First-principles data

compound; symmetry; case; functional; remark; result
CaCo₄O₈; No. 166; under uniaxial strain of +2% in the [0001] direction, other dimensions fixed; DFT (PBEsol); -; "average nearest-neighbor distance 1.911 Å; distance from oxygen to the closest atom in its first coordination shell 1.856 Å; maximum first-shell bond length around oxygen 1.887 Å"
Bi₂FeNiO₆; No. 146; under uniaxial strain of +2.25% in the [0001] direction, other dimensions fixed; DFT (PBEsol); -; "average nearest-neighbor distance 2.008 Å; distance from nickel to the closest atom in its first coordination shell 1.989 Å; maximum first-shell bond length around nickel 2.079 Å"
KLaHfPbO₆; No. 216; -; DFT (PBEsol); doubtful; average nearest-neighbor distance 2.226 Å
Bi₅SbSe₆; No. 156; shear strain of +4.5% between the [11̄00] and [0001] directions; PBE+D3(BJ); -; "average nearest-neighbor distance 2.901 Å; distance from selenium to the closest atom in its first coordination shell 2.800 Å; maximum first-shell bond length around selenium 3.100 Å"
Hf₄NbN₅; No. 139; +2.4% (100) biaxial strain, out-of-plane dimension fixed; DFT (PBE); -; "average nearest-neighbor distance 2.264 Å; distance from nitrogen to the closest atom in its first coordination shell 2.220 Å; maximum first-shell bond length around nitrogen 2.360 Å"
NaLaRu₂O₆; No. 121; +1.6% (001) biaxial strain, out-of-plane dimension fixed; DFT (PBE); -; "average nearest-neighbor distance 2.106 Å; distance from oxygen to the closest atom in its first coordination shell 1.995 Å; maximum first-shell bond length around oxygen 2.016 Å"
ordered Sn₀.₅Si₀.₅O₂; No. 65; shear strain of +1.8% between the [100] and [001] directions; DFT (PBE); -; "average nearest-neighbor distance 1.852 Å; distance from silicon to the closest atom in its first coordination shell 1.775 Å; maximum first-shell bond length around silicon 1.881 Å"
VC; No. 225; fixed TiC cell; DFT (PBEsol); -; "average nearest-neighbor distance 2.147 Å; ⟨d⟩ from the V site to its 6 NNs 2.147 Å"
ordered GaAs₀.₂₅Sb₀.₇₅; No. 38; under uniaxial strain of +1% in the [010] direction, other dimensions fixed; DFT (PBE); -; "average nearest-neighbor distance 2.606 Å; distance from arsenic to the closest atom in its first coordination shell 2.552 Å; maximum first-shell bond length around arsenic 2.590 Å"
Nb2Se3; P21/m; -1.5% biaxial strain in the (001) plane, other dimensions held; r2SCAN meta-GGA; -; "average nearest-neighbor distance 2.567 Å; distance from niobium to the closest atom in its first coordination shell 2.507 Å; maximum first-shell bond length around niobium 2.952 Å"
ordered Ti₀.₅Hf₀.₅Se₂; No. 187; fixed TiReSe₄ cell; PBE+D3(BJ); -; "average nearest-neighbor distance 2.577 Å; ⟨d⟩ from the Hf site to its 6 NNs 2.618 Å"
SnS₂; -; nanosheet, +1.6% uniaxial strain along the shortest lattice vector, other dimensions fixed; DFT (PBE); -; "average nearest-neighbor distance 2.592 Å; vertical distance between the top and bottom atoms 2.939 Å; distance from sulfur to the closest atom in its first coordination shell 2.592 Å; maximum first-shell bond length around sulfur 2.613 Å"